Simulation summary

Li2HgSiTe4 in I-42m was studied in DFT (PBEsol), where its calculated minimum direct band gap equals 0.835 eV.
InAl2PAs2 in Imm2 (-1.2% isotropic strain within the (010) plane) was studied in DFT (PBE), where its calculated minimum direct band gap equals 1.344 eV.
Within HSE06@PBE, wurtzite ZnSe in P63mc (+1% uniaxial strain along [0001]) is found to have a calculated minimum direct band gap of 2.363 eV. When unstrained ZnSe (wurtzite, P63mc) is measured, the band gap is 2.83 eV (300 K, direct).
HfZrO4 in R-3m was studied in DFT (PBE), where its calculated minimum direct band gap equals 3.615 eV.